Calculated properties

Ba4S3Se (Cmmm) | r2SCAN+rVV10 | specific heat at constant volume at 298 K: 0.266 kJ/(kg K)
As4CdIn4S (R3m) | HSE06 + SOC | S (undoped, τ ∝ 1/DOS, 300 K): -638 uV/K | S (undoped, τ ∝ 1/DOS, 600 K): -318 uV/K | S (undoped, τ ∝ 1/DOS, 900 K): -212 uV/K
CoNbO4 (C2/m) | r2SCAN+U | orientation-averaged linear expansion coefficient α(300 K): 3.1 10⁻⁶/K | mean CLTE, 300 K to 1000 K: 4.4 10⁻⁶/K | fully quasi-harmonic thermal expansion coefficient at 300 K: 3.1 10⁻⁶/K | average Gruneisen parameter at 300 K: 0.69 | thermal pressure coefficient γ_V at 300 K: 1.7 MPa/K | zero-point volume expansion: 0.61 % of volume
MgS2Zn (Pna21), calculated at 600 K | r2SCAN | cubic anharmonic force as a percentage of the harmonic force at classical thermal displacements: 30 | percent 4-phonon contribution to τ⁻¹ of heat-carrying phonons: 16 | coherence contribution to lattice thermal conductivity in percent: 5
La3NiPd2Sn3 (P-62m) | PBEsol + SOC | temperature coefficient of resistivity at 300 K: 0.35 % per K | electrical resistivity at 77 K: 8.6 μΩ-cm | resistivity of a 8 nm nanowire along the most favorable of the three axes at 300 K: 35 μΩ-cm | current-weighted electron mean free path at 300 K: 13 nm | τ_Drude (300 K): 29 fs | electronic thermal conductivity from the Wiedemann–Franz law at 300 K: 17 W/mK
PrB3O6 (C2/c) | r2SCAN | E_f: -2.95 eV per atom
Ca2Ga2O2Se3 (P-3m1) | r2SCAN+rVV10 | rms vibrational amplitude of calcium along a single axis at T = 298 K: 0.094 Å | rms vibrational amplitude of gallium along a single axis at T = 298 K: 0.098 Å | rms vibrational amplitude of oxygen along a single axis at T = 298 K: 0.104 Å | rms vibrational amplitude of selenium along a single axis at T = 298 K: 0.096 Å
Bi2MgNi2Ti (I-42d), calculated at 300 K | r2SCAN | lattice thermal conductivity (κ_l) along [100]: 7.0 W/mK | κ_lat (b axis): 7.0 W/mK | κ_lat (c axis): 6.6 W/mK